Calculated properties

Compound; Case; Theory; Remark; Result
reaction Ir(C2H4)2(acac)* → Ir(C2H4)2* + acac* on Ir(111) precovered with 5.6 NH per nm²; 1.61 nm² cell, acac: acetylacetonate; rev-vdW-DF2; "this method missed its lab check on clean surfaces' barriers; the layer has a lower arrangement that the search missed; the search may have missed a lower arrangement of the layer"; "activation barrier from the adsorbed reactant 0.47 eV; energy of the transition state relative to the gas-phase reactant -0.89 eV; energy of the transition state less that on the clean surface, both relative to the gas 1.15 eV"
α-cristobalite SiO2(101) with 4.9 OCH3 per nm²; etch step (*O)3Si(OCH3) + HF(g) + H2O(g) → (*O)3SiF + CH3OH(g) + H2O(g) (HF replacing OCH3, with H2O as the proton's relay), supercell cross-section 1.63 nm²; transition-state theory on HSE06-D3(BJ)//r2SCAN+rVV10 with a CCSD(T) cluster correction; r2SCAN+rVV10 missed its lab check on barriers; "log10 of the rate constant of crossing the barrier in s⁻¹ (from the adsorbed state, 25 °C) -7.0; log10 of the rate constant of crossing the barrier in s⁻¹ (from the adsorbed state, 250 °C) 0.7; log10 of the rate constant of crossing the barrier in s⁻¹ (from the adsorbed state, 600 °C) 4.8"
hexagonal GaN; substitutional Na on the Ga site, charge +1, C3v symmetry, local vibrational mode: the 2nd highest of 3, mostly of atoms other than the defect's Na, in a phonon gap; PBEsol at r2SCAN's lattice; "its lab check passed, but had no case like this; the ground state's spin is unsure"; harmonic wavenumber 451 cm-1
the aqueous cleavage of the Si-O bond of SiF3-OSiF3 (a cluster model of SiO2) by water (helped by H3PO4); 3 further explicit waters, etchant at 1 mol/L, associative path; r2SCAN-D4/SMD//B3LYP-D4; "this method missed its lab check; the change with temperature is unreliable"; "log10 of the Eyring rate per bond in s⁻¹ (80 °C, 1 mol/L of etchant) 6.9; log10 of the Eyring rate per bond in s⁻¹ (160 °C, 1 mol/L of etchant) 6.2"